{"compound": "freestanding Hf0.5Zr0.5O2 membrane with (101) faces and 8 cation layers, derived from the polar oIII polymorph (Pca2_1)", "system": "polar c axis, layer-by-layer Hf/Zr ordering, 1 adsorbed NH3 per face per 37 Å² surface unit cell", "method": "LDA on r2SCAN+rVV10 geometries", "remark": "not checked against measurements", "parent-crystal ΔE vs. bulk monoclinic (P21/c) [meV per cation]": 43.3}